DFT (LDA) run on ordered AgInS0.5Se1.5 in C2, no. 5, Sb-on-S substitution, on 1 of 4 sublattice sites (remark: doubtful: it includes the strain energy of another functional's geometry) finished: substitution energy = 1.70 eV
HSEsol run on Ta2RhAl3 in P6_3/mmc, no. 194, Hf-on-Ta substitution, on 1 of 12 sublattice sites finished: density of states within about 0.4 eV of the Fermi level = 0.455 states/eV per atom
r²SCAN+D3(BJ) run on TaSnSe4 in C2/m, no. 12, two-dimensional crystal, 1 ML (remark: doubtful) finished: work function = 5.33 eV
DFT-HSE06 run on Hf2TaZr3GaBi2 in Amm2, no. 38 finished: calculated band gap = 0.00 eV
LAK run on Li2HfTiRh2Pb2 in P-4m2 finished: volume = 17.3 Å³ per atom
HISS run on MnFe2Ni in I4/mmm, no. 139 finished: density of states within about 0.2 eV of the Fermi level = 0.524 states/eV per atom, spin polarisation near the Fermi level = -64.32 %, largest spin moment on one atom = 3.747 μB
DFT-PBEsol run on La5CS4 (1 1 0) surface in I4/m, no. 87, 19.3 Å thick layer finished: work function = 2.53 eV
RS-DDH run on Bi6WO12 in R-3 finished: calculated widest gap near the Fermi level = 3.592 eV, calculated gap between filled and empty levels = 3.592 eV
DFT-r2SCAN run on Fe3C in P6322, neutral C interstitial, 24-atom cell, C-rich (remark: doubtful: the cell's symmetry or starting geometry may have kept it from a lower structure) finished: formation energy = 2.00 eV
PBEsol+D3(BJ) run on In2AlPAs2 in P3m1, no. 156 finished: calculated widest gap near the Fermi level = 0.326 eV, calculated gap between filled and empty levels = 0.326 eV
vdW-DF2 run on Ba5Ca (1 0 1) surface in P4/mmm, no. 123, 13.7 Å thick layer finished: work function = 2.70 eV
DFT-PBEsol run on ordered Mg0.25Zn0.5Cd0.25O in Pmmm, no. 47 finished: electron effective mass = 0.18 electron masses
DFT-PBEsol run on PdV2Te6, W-on-vanadium substitution in a sheet, on 1 of 6 sublattice sites finished: work function = 4.66 eV
r²SCAN+SOC run on MoNi5 in P-62m, no. 189, vanadium-on-Mo substitution, on 1 of 6 sublattice sites (remark: doubtful: it includes the strain energy of another functional's geometry) finished: substitution energy = -0.63 eV
PET-MAD-S 1.6 (machine-learned potential) run on Li3Ag2Cu in Amm2 finished: formation energy = -0.07 eV per atom
DFT-PBEsol run on LaPdGeP (1 0 0) surface in P4/nmm, no. 129, 6.2 Å thick layer finished: surface energy = 1.29 J/m²